Computed values

Compound & Space group & Functional & Result \\
\hline
RbBiMnSe3 & P21/m & r²SCAN+rVV10 & effective electron mass in the b direction 0.25 m_0; effective electron mass at 10° to the [101] direction 0.91 m_0; effective electron mass at 7° to the [10−1] direction 4.8 m_0 \\
Rb₂RuO₂F₄ & C2/m & r2SCAN & effective electron mass in the b direction 4.7 m_0; conduction-band effective mass normal to the (001) plane 20 m_0; electron m* (∥ a) 27 m_0 \\
Cs₂BaPaSe₄ & P2/m & r²SCAN+rVV10 & effective electron mass in the b direction 3.1 m_0; effective electron mass at 4° to the [101] direction 3.2 m_0; effective electron mass at 2° to the [10−1] direction 9.8 m_0 \\
Sc₂GaF₉ & P-3m1 & r2SCAN & conduction-band effective mass parallel to the ab plane 4.6 m_0; c-axis electron effective mass 30 m_0 \\
CsBeCrSe₃ & Cmcm & r²SCAN+rVV10 & c-axis electron effective mass 0.35 m_0; electron m* (∥ a) 4.5 m_0 \\
GaRhO3 & R-3 & r2SCAN & conduction-band effective mass parallel to the ab plane 1.0 m_0; c-axis electron effective mass 0.82 m_0 \\
AgInAs₂O₇ & C2/c & r2SCAN & electron effective mass in a direction tilted 12 degrees from the a axis 0.33 m_0; effective electron mass in the b direction 0.34 m_0; electron effective mass at 12° from the normal to the ab plane 0.37 m_0 \\
ordered SnTe₀.₂Se₀.₈ & I4 & r²SCAN+rVV10 & conduction-band effective mass parallel to the ab plane 0.18 m_0; c-axis electron effective mass 0.24 m_0 \\
Cs₃Ce₂PuSe₆ & C2/m & r²SCAN+rVV10 & effective mass of electrons at an angle of 3° to the normal of the (100) plane 45 m_0 \\
K₂Mg[B₆O₇(OH)₆]₂·4H₂O & P-1 & r2SCAN & effective mass of electrons at an angle of 24° to the normal of the (100) plane 0.57 m_0; m_e* at 18° from the (010) plane normal 0.61 m_0; effective electron mass at 17° to the [10−1] direction 0.62 m_0 \\
Rb₂NpSnTe₄ & P2/m & r²SCAN+rVV10 & electron m* (∥ a) 1.9 m_0; effective electron mass in the b direction 4.5 m_0 \\
Re4Ge7 & P-4c2 & r2SCAN & conduction-band effective mass parallel to the ab plane 1.3 m_0; c-axis electron effective mass 4.2 m_0 \\